Computed values

clean NiAl(110) slab, surface Ni atom (bonded to 6 Al and 4 Ni, and to Ta of the adsorbate; 0.1 Å below the adsorbate-free surface's top heavy atom) beside intact adsorbed TaF5, coverage 1.08 per nm² by r2SCAN+rVV10 => shortest bond length Ni-Al 2.42 Å, longest bond length Ni-Al 2.53 Å, shortest bond length Ni-Ni 2.78 Å, longest bond length Ni-Ni 2.90 Å, bond length Ni-Ta (to the adsorbate) 2.48 Å